Q: What does HSE06 on r2SCAN geometries give for an O atom (bonded to 4 In; 2.68 Å from the defect) at an O vacancy holding two H (charge 0; as two H on metals; the missing O was bonded to 4 In; nearest metals In at 2.1 Å, In at 2.2 Å, In at 2.7 Å, In at 3.0 Å and In at 3.5 Å) in In-Zn-O in the amorphous phase (In:Zn at. ratio 2:1) (remark: such values missed their lab check; a learned potential made the glass; the structure isn't a minimum in HSE06)?
A: The ¹⁷O quadrupolar coupling constant C_Q is -2.44 MHz.

Q: What does HSE06 (partly with r2SCAN force constants) + T-matrix and Boltzmann transport give for S on O's site in rutile GeO2 in P42/mnm (neutral, 1e20 defects/cm³) (remark: the same calculation in r2SCAN missed its lab check)?
A: The mean defect-induced phonon scattering rate at 1.5 THz is 0.67 ns⁻¹, the mean defect-induced phonon scattering rate at 2 THz is 2.7 ns⁻¹, the mean defect-induced phonon scattering rate at 3 THz is 77 ns⁻¹, the mean defect-induced phonon scattering rate at 4 THz is 32 ns⁻¹, the mean defect-induced phonon scattering rate at 6 THz is 74 ns⁻¹ and the mean defect-induced phonon scattering rate at 8 THz is 54 ns⁻¹.